First-principles data

[PBEsol] orthorhombic Cd3NiO4 (Pmmm): highest zone-center phonon frequency of the computed cell = 510.5 cm^-1, largest atomic spin magnetic moment = 1.431 Bohr magnetons